Calculated properties

formula; symmetry; functional; compression modulus [GPa]
scandium aluminum nitride (Sc5AlN6); C2/m, monoclinic; DFT-PBEsol; 217